Compound	System	Functional	Remark	Log10 of the equilibrium fractional coverage by the intact molecule, ignoring reactions (250 °C)
α-cristobalite SiO2(101) with 4.9 NH2 per nm²	tetrakis(ethylmethylamido)hafnium adsorbed, 1.63 nm² cell, gas at 10 Pa	transition-state theory on rev-vdW-DF2//r²SCAN+rVV10	not checked against measurements; the slab has a lower form; the surface is metastable, as it has a lower form	-11.4
pristine (100) surface of TiN	tricarbonyl(trimethylenemethane)ruthenium adsorbed on a full inhibitor layer of 1,3-diisopropylimidazol-2-ylidene (bound by IiPr → C9H15N2* + ½ H2; 1.7 per nm²), less one molecule per cell,, supercell area 1.78 nm², p_gas = 10 Pa	transition-state theory on r²SCAN+rVV10	not checked against measurements; with estimated vibrations	-1.6
Cu(100), with half a layer of Cl in fourfold hollows (c(2×2))	RuO4 adsorbed, 1.01 nm² cell, gas at 10 Pa	transition-state theory on optB88-vdW//r²SCAN+rVV10	not checked against measurements	-8.1
clean Mo(110)	H2 adsorbed on a full inhibitor layer of methanesulfonic acid (bound by MeSO3H → CH3SO3* + ½ H2; 5.9 per nm²), supercell area 1.54 nm², p_gas = 10 Pa	transition-state theory on optB88-vdW//r²SCAN+rVV10	r2SCAN+rVV10 missed its lab check on layers' densities and losses	-9.4
clean W(110)	(cyclopentadienyl)trimethoxohafnium adsorbed on a full inhibitor layer of aniline (bound by aniline → C6H6N* + ½ H2; 2.7 per nm²), less one molecule per cell,, supercell area 1.48 nm², p_gas = 10 Pa	transition-state theory on r²SCAN+rVV10	not checked against measurements; with estimated vibrations	-8.1
aminated (001) surface of monoclinic HfO2 with bridging NH2 and OH densities of 3.8 and 3.8 nm⁻², respectively	MoCl5 adsorbed, supercell area 1.06 nm², p_gas = 10 Pa	transition-state theory on rev-vdW-DF2//r²SCAN+rVV10	not checked against measurements; the adsorbed molecule has a nearly broken bond; the slab has a lower form	-0.8
clean Ru(10-10)	tetrakis(dimethylamido)hafnium adsorbed, supercell area 0.92 nm², p_gas = 10 Pa	transition-state theory on r²SCAN+rVV10	crowded by its periodic images; its electronic state is in doubt; r2SCAN+rVV10's magnetism here may be an artefact	0.0